Calculations on SnK<sub>2</sub>TeO<sub>6</sub> (R3) with r2SCANh yield a calculated maximum bandgap in the neighbourhood of the Fermi energy of 4.236 eV and a calculated gap between the highest occupied and lowest unoccupied levels of 4.236 eV.

With DFT-r2SCAN, we obtain for Ga3Al4N7 (R-3m) a calculated maximum bandgap in the neighbourhood of the Fermi energy of 3.256 eV and a calculated gap between the highest occupied and lowest unoccupied levels of 3.256 eV.

Calculations on a neutral O vacancy (4-fold site) in BaH4O3 (Pmc21) (32-atom cell) with DFT-HSE06 yield a calculated maximum bandgap in the neighbourhood of the Fermi energy of 6.243 eV and a calculated gap between the highest occupied and lowest unoccupied levels of 6.243 eV.

Calculations on Bi substituting for Te (site 3 of 6) in MgCd2Te3 (P3m1) (1 in 18) with DFT-r2SCAN (remark: doubtful: the moment doesn't fit the electron count, so bands are partly filled on this k-mesh) yield a calculated maximum bandgap in the neighbourhood of the Fermi energy of 0.968 eV and a calculated gap between the highest occupied and lowest unoccupied levels of 0.000 eV.

Experiment gives undoped MgGeP2 (sphalerite, F-43m) a band gap of 2.0 eV. Calculations on Bi<sub>P</sub> in MgGeP<sub>2</sub> (I-42d) (3.12% Bi) with DFT-HSE06 yield a calculated maximum bandgap in the neighbourhood of the Fermi energy of 1.889 eV and a calculated gap between the highest occupied and lowest unoccupied levels of 1.889 eV.

Calculations on Br<sub>S</sub> (site 6 of 7) in ordered WS<sub>1.75</sub>Te<sub>0.25</sub> (Pm) (1 in 28) with HSE06+D3(BJ) (remark: doubtful: the k-mesh, or the interpolation on it, may be too coarse) yield a calculated maximum bandgap in the neighbourhood of the Fermi energy of 0.992 eV.

Calculations on GaAl2P2Sb (Imm2) with B1WC yield a calculated maximum bandgap in the neighbourhood of the Fermi energy of 1.524 eV and a calculated gap between the highest occupied and lowest unoccupied levels of 1.524 eV.

Calculations on Ga<sub>2</sub>In<sub>5</sub>P<sub>6</sub>As (R3m) with DFT-HSE06 yield a calculated maximum bandgap in the neighbourhood of the Fermi energy of 0.923 eV and a calculated gap between the highest occupied and lowest unoccupied levels of 0.923 eV.